PBE0-D3(BJ)//ωB97X-D3(BJ) predicts that gaseous CBrI (name: bromoiodomethylene) has a singlet–triplet splitting ΔEST (triplet minus singlet, no ZPE) of 0.33 eV. PBE0-D3(BJ)//ωB97X-D3(BJ) predicts that the gas-phase ion-pair formation e⁻ + Zr(CF3)(OMe)3 → Zr(OMe)3⁺ + CF3⁻ + e⁻ (remark: not checked against measurements) has a thermochemical threshold at 0 K of 7.46 eV. DFT (r2SCAN) predicts that amorphous Ta₅₀C₂₅N₂₅ with one Ta atom replaced by Rh (average over sites) (remark: a learned potential made the glass) has a Bader charge of Rh of -0.23 e, an atoms-in-molecules (AIM) volume of Rh of 16.9 Å³, a magnetic moment per Rh atom of 0.0 μB and a shortest Rh–X distance (X = any atom) of 2.04 Å. optB88-vdW//rev-vdW-DF2 gives the fragmentation of surface-bound Mo(NH₂)(HF) into surface-bound Mo(NH₂) and HF on the (001) face of beta-Mo₂N terminated by molybdenum and nitrogen (remark: the same calculation in rev-vdW-DF2 missed its lab check; only an estimate, as no saddle converged) an activation energy (Ea) relative to the adsorbed reactant state of 0.30 eV. r²SCAN ΔSCF on r²SCAN+rVV10 geometries predicts that a surface O atom (bonded to H and 2 Al; donating an H bond to O; 2.5 Å below the adsorbate-free surface's top heavy atom) beside intact adsorbed BF3 on a-Al₂O₃ functionalized with OH at 7.2 groups/nm² (coverage = 0.90/nm2) (remark: its lab check passed, but had no case like this; one small patch, and a learned potential made the glass; the surface is metastable, as it has a lower form; a bond of the surface opens) has a BE(O 1s) relative to E_vac of the surface prior to adsorption (single-line experimental calibration) of 538.16 eV, a binding energy offset of the oxygen 1s photoemission peak from the substrate's own peak of 2.13 eV, an initial-state part of BE(O 1s) − BE(substrate O 1s) of 1.49 eV and a final-state contribution to the O 1s core-level shift relative to the substrate peak of 0.64 eV. ωB97M-V/SMD//B3LYP-D4 gives the aqueous cleavage of the Si-N bond of Si(NH2)(OH)2-NHSiH3 (a cluster model of silicon nitride) by HF (3 further explicit waters, etchant at 1 mol/L, associative path) (remark: this method missed its lab check; the change with temperature is unreliable; probably overstates the barrier, as another protonated group would leave first; ωB97M-V's Si-N barriers are far below those from measured etch rates) a Δ‡G at 80 °C (greatest increase from the reactants or any preceding local minimum) of 63.2 kJ mol⁻¹ and a log10 of the pseudo-first-order Eyring rate constant per bond in s⁻¹ at 80 °C and 1 mol/L etchant of 3.5. LAK on r²SCAN geometries predicts that the metal with the most spin at an O vacancy holding one H (charge 0; with one electron trapped on metals) in low-density a-InGaZnO₄ (ρ = 4.75 g/cm³) (remark: not checked against measurements; a learned potential made the glass; the isotropic part lacks core polarization; such forms are almost never the stable ones; some sites may ionize in a larger cell) has an isotropic ¹¹⁵In hyperfine coupling (mean over 9 sites where that is In) of 6048 MHz, a lowest ¹¹⁵In Fermi contact hyperfine coupling over 9 sites where the metal in question is In of 4222 MHz, a maximum ¹¹⁵In a_iso across the 9 sites where that metal is indium of 7918 MHz, a scatter (1σ) of the isotropic ¹¹⁵In hyperfine coupling (over 9 sites where that is In) of 1301 MHz, an isotropic ¹¹⁵In hyperfine coupling (mean over the 4 sites where it's bonded to 3 O) of 6599 MHz and an isotropic ¹¹⁵In hyperfine coupling (mean over the 3 sites where it's bonded to 4 O) of 5599 MHz. r²SCAN+rVV10//rev-vdW-DF2 predicts that atomic H coadsorbed with 9.8 preadsorbed F atoms per nm² on Ru(0001) (supercell area of 1.02 nm²) (remark: the same calculation in rev-vdW-DF2 missed its lab check on clean surfaces) has an E_f [reference species: H₂(g)] of -0.50 eV and a change in E_ads with respect to the pristine surface (positive = less strongly bound) of 0.23 eV. PBEsol on r²SCAN+rVV10 geometries predicts that a free-standing (001) slab of polar orthorhombic (Pca21) Hf₀.₅Zr₀.₅O₂ with 6 cation layers (polar axis c, Hf and Zr in alternate planes, with 1 × (O replaced by N on the positive face and O replaced by F on the negative face) per 26 Å² cell) (remark: not checked against measurements) has a surface energy σ (mean of both faces, relative to the crystal and free HF and NH3 and H2O at 0 K) of 2.12 J/m², an energy relative to the bulk monoclinic (P21/c) phase and free HF and NH3 and H2O at 0 K of 637.5 meV per cation, an E_rel of the parent crystal (reference: bulk monoclinic P21/c) of 55.8 meV per cation and a vacuum level offset ΔE_vac (positive polar face minus negative polar face) of 0.36 eV. r²SCAN+rVV10 predicts that t-phase ZrO₂ (space group P42/nmc) (epitaxially strained to the (011) plane of the polar phase at -3% biaxial strain, in its own lowest-energy orientation) has an average Bader charge of Zr of 2.69 e and an average Bader charge of O of -1.35 e. scalar-relativistic ωB97M-V gives an isolated pair of neutral C and Cr atoms (lowest electronic state found, relative to the separate atoms) (remark: not checked against measurements) an interatomic potential energy U(r) at r = 0.35 Å of 870.8 eV, an interatomic potential energy U(r) at r = 0.4 Å of 626.6 eV, an interatomic potential energy U(r) at r = 0.45 Å of 462.6 eV, an interatomic potential energy U(r) at r = 0.5 Å of 343.5 eV, an interatomic potential energy U(r) at r = 0.6 Å of 186.5 eV and an interatomic potential energy U(r) at r = 0.7 Å of 101.6 eV. HSE06-D3(BJ)//r²SCAN+rVV10 with a ωB97M-V cluster correction gives the reaction O-H* + SiHCl3 → O-SiCl3* + H2 (first ligand exchange) on α-cristobalite SiO₂(101) slab with 4.9 single Si–OH groups per square nanometer of surface (cell area 1.63 nm²) (remark: r2SCAN+rVV10 missed its lab check on barriers) a barrier height ΔE‡ referenced to the adsorbed reactant state of 1.60 eV, a ΔETS (vs. separated reactants) of 1.09 eV, an activation barrier for the reverse reaction, starting from the adsorbed products of 2.48 eV and an overall activation energy (maximum energy increase from any state to any later state, including desorption) of 1.60 eV. HSE06-D3(BJ)//r²SCAN+rVV10 gives the reaction H* → H(g) (desorption of a radical) at a surface C atom at a step's edge on H-terminated 4H-SiC(0001) with bilayer steps (2.62 nm² supercell) (remark: not checked against measurements) an E_des of 4.49 eV. PBE0-D3(BJ)/SMD//B3LYP-D4 predicts that H₂SO₄-mediated Si–O bond scission in the SiO₂ model cluster Si(OH)F₂-OSiH₃ in water (3 additional explicit water molecules, 1 M preassociated etchant, associative pathway) (remark: this method missed its lab check) has a Δ‡G at 25 °C (greatest increase from the reactants or any preceding local minimum) of 73.1 kJ mol⁻¹ and a common logarithm of the transition-state theory (TST) rate per bond per second with 1 molar pre-associated etchant at 25 °C of 0.0. DD-r²SCAN gives a Zr atom occupying an Al lattice site in wurtzite aluminum nitride (M_tot = 1 μ_B at q = 0, M_tot = 2 μ_B at q = -1) a generalised configuration coordinate offset ΔQ between the 0 and -1 charge states of 1.66 amu^½ Å and a maximum ionic displacement between the 0 and -1 charge states of 0.15 Å. r²SCAN+rVV10 gives monoclinic Hf₀.₅Zr₀.₅O₂ of space group P21/c doped with Gd (12.5% of cation sites) and Ce (6.25% of cation sites), compensated by vacancies on 3.12% of O sites (0 GPa, Hf₁₃Zr₁₃Gd₄Ce₂O₆₂ quasirandom supercell, single configuration) a theoretical density of 7.781 g/cm3 and an ω_eff of the polar phonons of 323 cm⁻¹.